1. K4AuInSn3 (Cc): DFT (PBE) calculated smallest direct band-gap energy E_g,dir 0.52 eV
2. SrSiTeO6 (P312): HSE06 hybrid DFT calculated smallest direct band-gap energy E_g,dir 5.77 eV, mass per unit volume 4.89 g cm⁻³, E_compound − E_competing phases 14 meV/atom
3. Li2IBr (P3m1): HSE06 hybrid DFT calculated smallest direct band-gap energy E_g,dir 5.12 eV, mass per unit volume 3.17 g cm⁻³, E_compound − E_competing phases 12 meV/atom
4. TlAl3Te5 (Cm): HSE06 hybrid DFT calculated smallest direct band-gap energy E_g,dir 1.58 eV
5. AgSiBO4 (R-3m): HSE06 hybrid DFT calculated smallest direct band-gap energy E_g,dir 4.16 eV
6. BaSr2Bi2 (P-3m1): HSE06 hybrid DFT calculated smallest direct band-gap energy E_g,dir 1.34 eV
7. CaCdB2O5 (Pc): r2SCANh calculated smallest direct band-gap energy E_g,dir 4.71 eV, mass per unit volume 4.09 g cm⁻³
8. Li2(BF4)F (I41/amd): DFT (PBE) calculated smallest direct band-gap energy E_g,dir 7.70 eV
9. CsFe2Cl7 (I4/mmm): r2SCAN+U+rVV10 calculated smallest direct band-gap energy E_g,dir 1.80 eV
10. alpha-lithium aluminum hexahydride: HSE06 hybrid DFT calculated smallest direct band-gap energy E_g,dir 4.92 eV
11. BaLuFe3O7 (P312): r2SCAN meta-GGA calculated smallest direct band-gap energy E_g,dir 1.99 eV
12. LiCaVO4 (I-4): r2SCAN+U calculated smallest direct band-gap energy E_g,dir 3.72 eV